Simulation summary

La3P2S in Immm by phonons alone in r2SCAN, at 300 K → electron MFP at 300 K (r²SCAN, incl. SOC correction if any) 12.5 nm, phonon-limited electrical resistivity at 300 K (r2SCAN, including any spin-orbit correction) 19.81 μΩ-cm
MgZr5N6 in C2/m by phonons alone in r2SCAN, at 300 K → electron MFP at 300 K (r²SCAN, incl. SOC correction if any) 5.3 nm, phonon-limited electrical resistivity at 300 K (r2SCAN, including any spin-orbit correction) 23.49 μΩ-cm
Pd5ZnP in P4/mmm by phonons alone in r2SCAN, at 300 K → electron MFP at 300 K (r²SCAN, incl. SOC correction if any) 13.7 nm, ρ_ph(300 K) 12.21 μΩ-cm
Ti2V2Ni in I4/mmm by phonons alone in r2SCAN, at 300 K → electron MFP at 300 K (r²SCAN, incl. SOC correction if any) 2.4 nm, phonon-limited electrical resistivity at 300 K (r2SCAN, including any spin-orbit correction) 37.78 μΩ-cm
Nb3Ga2 in P4/mbm by phonons alone in r2SCAN, at 300 K → electron MFP at 300 K (r²SCAN, incl. SOC correction if any) 10.2 nm, ρ_ph(300 K) 18.79 μΩ-cm
B2 IrAl in Pm-3m by the Boltzmann equation for a metal (on r2SCAN's electron-phonon coupling, with PBEsol's spin-orbit correction) → electron MFP at 300 K (r²SCAN, incl. SOC correction if any) 95.0 nm, ρ_ph(300 K) 4.50 μΩ-cm, r2SCAN square-wire resistivity ρ (w = 8 nm, T = 300 K, any SOC correction included) 42.1 μΩ-cm, electron transport relaxation time τ_tr at 300 K (Drude model, r2SCAN, incl. any SOC correction) 68.9 fs, resistivity anisotropy ρ_max/ρ_min (r2SCAN, with any spin-orbit correction) 1.00, minimum over directions of the phonon-limited resistivity ρ at 300 K (r2SCAN, with SOC correction if any) 4.50 μΩ-cm
Ba2PtIn3 in Cm by the Boltzmann equation for a metal (on r2SCAN's electron-phonon coupling, with PBEsol's spin-orbit correction) → electron MFP at 300 K (r²SCAN, incl. SOC correction if any) 8.4 nm, phonon-limited electrical resistivity at 300 K (r2SCAN, including any spin-orbit correction) 57.39 μΩ-cm, r2SCAN square-wire resistivity ρ (w = 8 nm, T = 300 K, any SOC correction included) 57.1 μΩ-cm, electron transport relaxation time τ_tr at 300 K (Drude model, r2SCAN, incl. any SOC correction) 13.8 fs, electrical resistivity anisotropy ratio (max/min) 4.20, ρ_ph(300 K) along the most conductive axis 36.94 μΩ-cm
Ti3NbC4 in Cmmm by phonons alone in r2SCAN, at 300 K → electron MFP at 300 K (r²SCAN, incl. SOC correction if any) 8.6 nm, phonon-limited electrical resistivity at 300 K (r2SCAN, including any spin-orbit correction) 15.57 μΩ-cm
CsCl-type ScCd by phonons alone in r2SCAN, at 300 K → electron MFP at 300 K (r²SCAN, incl. SOC correction if any) 6.7 nm, ρ_ph(300 K) 18.29 μΩ-cm
Zr3ZnO in Cmcm by phonons alone in r2SCAN, at 300 K → electron MFP at 300 K (r²SCAN, incl. SOC correction if any) 3.0 nm, phonon-limited electrical resistivity at 300 K (r2SCAN, including any spin-orbit correction) 55.21 μΩ-cm
LaRh5As2 in Immm by phonons alone in r2SCAN, at 300 K → electron MFP at 300 K (r²SCAN, incl. SOC correction if any) 5.2 nm, ρ_ph(300 K) 36.85 μΩ-cm
LaYAl4 in F-43m by phonons alone in r2SCAN, at 300 K → electron MFP at 300 K (r²SCAN, incl. SOC correction if any) 3.3 nm, phonon-limited electrical resistivity at 300 K (r2SCAN, including any spin-orbit correction) 68.35 μΩ-cm
NiAl2 in I4/mmm by phonons alone in r2SCAN, at 300 K → electron MFP at 300 K (r²SCAN, incl. SOC correction if any) 14.6 nm, ρ_ph(300 K) 7.38 μΩ-cm
ScZr2Te4 in C2/m by the Boltzmann equation for a metal (on r2SCAN's electron-phonon coupling, with PBEsol's spin-orbit correction) → electron MFP at 300 K (r²SCAN, incl. SOC correction if any) 1.5 nm, phonon-limited electrical resistivity at 300 K (r2SCAN, including any spin-orbit correction) 289.63 μΩ-cm, r2SCAN square-wire resistivity ρ (w = 8 nm, T = 300 K, any SOC correction included) 241.7 μΩ-cm, electron transport relaxation time τ_tr at 300 K (Drude model, r2SCAN, incl. any SOC correction) 3.3 fs, electrical resistivity anisotropy ratio (max/min) 3.22, ρ_ph(300 K) along the most conductive axis 222.35 μΩ-cm
KZr4Se8 in R-3m by phonons alone in r2SCAN, at 300 K → electron MFP at 300 K (r²SCAN, incl. SOC correction if any) 3.7 nm, phonon-limited electrical resistivity at 300 K (r2SCAN, including any spin-orbit correction) 122.15 μΩ-cm